| crystal | symmetry | case | method | remark | result | observed |
|---|---|---|---|---|---|---|
| TaVFe | P4/nbm, no. 125 | - | LDA | doubtful: it includes the strain energy of another functional's geometry | ΔHf -0.09 eV/atom | - |
| CuTa2O6 | P-1 | (001) surface, 5.9 Å film | HSE12s | not the ground state | computed energy band gap 5.08 eV | bulk CuTa2O6 (phase not stated): band gap = 2.4 eV (approximate) |